When a Zn atom (bonded to 4 O; 3.74 Å from the defect) at an O vacancy (charge +2; the missing O was bonded to 3 In; nearest metals In at 2.1 Å, In at 2.6 Å, In at 3.4 Å, In at 3.5 Å and In at 3.5 Å) in amorphous InZnO_x (In/Zn = 2/1) is calculated with r2SCAN meta-GGA (remark: not checked against measurements; a learned potential made the glass; without the cell's charged background, about 0.2 eV higher per unit of positive charge; with the core hole its sign may differ), the initial-state chemical shift of the Zn 1s binding energy from its mean in the defect-free film is 0.00 eV and the Zn 1s binding energy shift without final-state effects, relative to the same atom in the absence of the defect is 0.07 eV.